Computed values

## ZrAsSe (space group P4/nmm)
DFT (r2SCAN) results
EFG tensor eigenvalue V_zz for Zr: -3.76 ×10²¹ V/m²
quadrupole asymmetry parameter for zirconium: 0.00
absolute value of eQV_zz/h at the zirconium nucleus: 16.0 MHz
max. NQR freq. (Zr): 4.80 MHz
EFG tensor eigenvalue V_zz for As: -17.4 ×10²¹ V/m²
quadrupole asymmetry parameter for arsenic: 0.00

## Sc2IrGa2 (space group P4/mbm)
DFT (r2SCAN) results
EFG tensor eigenvalue V_zz for Sc: -1.86 ×10²¹ V/m²
quadrupole asymmetry parameter for scandium: 0.04
absolute value of eQV_zz/h at the scandium nucleus: 9.88 MHz
max. NQR freq. (Sc): 2.12 MHz
EFG tensor eigenvalue V_zz for Ga: -2.90 ×10²¹ V/m²
quadrupole asymmetry parameter for gallium: 0.72

## Cs2YHg3F12 (space group R-3m)
DFT (r2SCAN) results
EFG tensor eigenvalue V_zz for Cs: -0.14 ×10²¹ V/m²
quadrupole asymmetry parameter for cesium: 0.00
absolute value of eQV_zz/h at the cesium nucleus: 0.012 MHz
max. NQR freq. (Cs): 0.002 MHz
EFG tensor eigenvalue V_zz for Y: 3.83 ×10²¹ V/m²
quadrupole asymmetry parameter for yttrium: 0.00

## RhPaTiO6 (space group P42nm)
DFT (r2SCAN) results
EFG tensor eigenvalue V_zz for Rh: -3.11 ×10²¹ V/m²
quadrupole asymmetry parameter for rhodium: 0.35
EFG tensor eigenvalue V_zz for Pa: 44.3 ×10²¹ V/m²
quadrupole asymmetry parameter for protactinium: 0.38
EFG tensor eigenvalue V_zz for Ti: -1.90 ×10²¹ V/m²
quadrupole asymmetry parameter for titanium: 0.91

## FrLaZnSe3 (space group Cmcm)
r2SCAN+rVV10 results
EFG tensor eigenvalue V_zz for Zn: -4.64 ×10²¹ V/m²
quadrupole asymmetry parameter for zinc: 0.10
absolute value of eQV_zz/h at the zinc nucleus: 13.7 MHz
max. NQR freq. (Zn): 4.10 MHz

## TaPd4Au4 (space group I4/mmm)
DFT (r2SCAN) results
EFG tensor eigenvalue V_zz for Ta: -3.35 ×10²¹ V/m²
quadrupole asymmetry parameter for tantalum: 0.00
absolute value of eQV_zz/h at the tantalum nucleus: 257 MHz
max. NQR freq. (Ta): 55.0 MHz
EFG tensor eigenvalue V_zz for Pd: -7.09 ×10²¹ V/m²
quadrupole asymmetry parameter for palladium: 0.40

## Cs2AgVS4 (space group Fddd)
r2SCAN+rVV10 results
EFG tensor eigenvalue V_zz for Cs: 2.12 ×10²¹ V/m²
quadrupole asymmetry parameter for cesium: 0.69
absolute value of eQV_zz/h at the cesium nucleus: 0.176 MHz
max. NQR freq. (Cs): 0.036 MHz
EFG tensor eigenvalue V_zz for Ag: -5.56 ×10²¹ V/m²
quadrupole asymmetry parameter for silver: 0.21

## RuRh2Au (space group P4/mmm)
DFT (r2SCAN) results
EFG tensor eigenvalue V_zz for Ru: -2.31 ×10²¹ V/m²
quadrupole asymmetry parameter for ruthenium: 0.00
absolute value of eQV_zz/h at the ruthenium nucleus: 25.7 MHz
max. NQR freq. (Ru): 7.71 MHz
EFG tensor eigenvalue V_zz for Rh: 0.81 ×10²¹ V/m²
quadrupole asymmetry parameter for rhodium: 0.00

## MoMn3N (space group Pm-3m)
DFT (r2SCAN) results
EFG tensor eigenvalue V_zz for Mo: 1.50 ×10²¹ V/m²
quadrupole asymmetry parameter for molybdenum: 0.00
absolute value of eQV_zz/h at the molybdenum nucleus: 0.800 MHz
max. NQR freq. (Mo): 0.240 MHz
EFG tensor eigenvalue V_zz for Mn: -3.13 ×10²¹ V/m²
quadrupole asymmetry parameter for manganese: 0.00

## Cs2PuCl6 (dicesium hexachloroplutonate) (space group P-3m1)
r2SCAN+U results
EFG tensor eigenvalue V_zz for Cs: 0.55 ×10²¹ V/m²
quadrupole asymmetry parameter for cesium: 0.81
absolute value of eQV_zz/h at the cesium nucleus: 0.045 MHz
max. NQR freq. (Cs): 0.009 MHz
EFG tensor eigenvalue V_zz for Cl: 5.71 ×10²¹ V/m²
quadrupole asymmetry parameter for chlorine: 0.21

## Sr2Fe3O3Se2 (space group Pbam)
DFT (r2SCAN) results
EFG tensor eigenvalue V_zz for Sr: -3.13 ×10²¹ V/m²
quadrupole asymmetry parameter for strontium: 0.69
absolute value of eQV_zz/h at the strontium nucleus: 23.1 MHz
max. NQR freq. (Sr): 3.70 MHz
EFG tensor eigenvalue V_zz for Se: 8.45 ×10²¹ V/m²
quadrupole asymmetry parameter for selenium: 0.18

## URhSn (space group P-62m)
DFT (r2SCAN) results
EFG tensor eigenvalue V_zz for Sn: 9.28 ×10²¹ V/m²
quadrupole asymmetry parameter for tin: 0.27

## SrMgPt2Ga4 (space group Amm2)
DFT (r2SCAN) results
EFG tensor eigenvalue V_zz for Sr: 6.62 ×10²¹ V/m²
quadrupole asymmetry parameter for strontium: 0.58
absolute value of eQV_zz/h at the strontium nucleus: 48.8 MHz
max. NQR freq. (Sr): 7.91 MHz
EFG tensor eigenvalue V_zz for Mg: -1.72 ×10²¹ V/m²
quadrupole asymmetry parameter for magnesium: 0.99

## SnBS3 (space group P21/c)
r2SCAN+rVV10 results
EFG tensor eigenvalue V_zz for Sn: -9.71 ×10²¹ V/m²
quadrupole asymmetry parameter for tin: 0.70
EFG tensor eigenvalue V_zz for B: 0.35 ×10²¹ V/m²
quadrupole asymmetry parameter for boron: 0.49
absolute value of eQV_zz/h at the boron nucleus: 0.340 MHz
max. NQR freq. (B): 0.177 MHz

## Ba2AgTeO6 (space group I4/m)
DFT (r2SCAN) results
EFG tensor eigenvalue V_zz for Ag: -8.16 ×10²¹ V/m²
quadrupole asymmetry parameter for silver: 0.02
EFG tensor eigenvalue V_zz for Ba: -5.89 ×10²¹ V/m²
quadrupole asymmetry parameter for barium: 0.02
absolute value of eQV_zz/h at the barium nucleus: 33.6 MHz
max. NQR freq. (Ba): 16.8 MHz

## PbGeO3 (lead metagermanate) (space group R-3)
DFT (r2SCAN) results
EFG tensor eigenvalue V_zz for Pb: -26.8 ×10²¹ V/m²
quadrupole asymmetry parameter for lead: 0.49
EFG tensor eigenvalue V_zz for Ge: -4.42 ×10²¹ V/m²
quadrupole asymmetry parameter for germanium: 0.67
absolute value of eQV_zz/h at the germanium nucleus: 21.0 MHz
max. NQR freq. (Ge): 3.36 MHz